First-principles data

Pb3Si5 (space group R3m, #160), (11-20)-oriented surface, 4.3 Å thick film | PBE | valence band maximum below the vacuum level: 4.35 eV
ordered Zn8GaSe1.5S3Te4.5 (space group P1, #1), short dopant–dopant distance | HSE06 | calculated largest E_g near the Fermi energy: 1.472 eV | calculated HOMO-LUMO gap: 1.472 eV
ordered Mg0.125Zn0.875O (space group Pm, #6), neutral oxygen monovacancy (V_O) (site 3 of 8), 32-atom cell, chemical potentials of the pure elements | PBE | E_f: 3.74 eV
YScTaNbO8 (space group P2, #3) | r2SCAN | cell volume per atom: 12.1 Å³ per atom
ordered Ba0.5Sr0.5Si2 (space group C2221, #20), (110)-oriented surface, 20.0 Å thick film | r2SCAN | E_vac − E_CBM: 3.28 eV
Cd2Zn2Se3Te (space group Cm), (010) surface, 6.3 Å film | PBEsol | valence band maximum below the vacuum level: 5.62 eV
ordered AgCd0.5Hg0.5AsS3 (space group P1, #1) | PBEsol | mixing enthalpy with respect to Cc AgHgAsS3 and Cc AgCdAsS3: 0.261 meV/atom
wurtzite magnesium selenide (space group P63mc, #186), (10-10)-oriented surface, 3.7 Å thick film | HSE06@PBE | calculated smallest direct gap: 4.074 eV [experimental value: bulk MgSe (zinc blende, F-43m): band gap = 4.05 eV (300 K)]
LiTiO2, (001)-oriented slab, thickness ≈ 8 Å, In substituted for the outermost Ti | optB88-vdW | electronic density of states near the Fermi level (within about 0.2 eV): 0.218 states/eV per atom
MoSi2-type Au2Al (space group I4/mmm), (001) surface, 8.7 Å film | r2SCAN | surface energy σ: 1.34 J/m²
PdNiGe2 (space group Pmn21) | PBEsol | electronic density of states near the Fermi level (within about 0.2 eV): 0.262 states/eV per atom
ordered K0.5Na0.5MgF3 (space group P4/mmm, #123), oxygen substitutional on fluorine (O_F) (2-fold site), 8.33% O doping | PBEsol | total spin magnetic moment of the cell: 1 μ_B | highest spin moment of any atom: 0.748 μ_B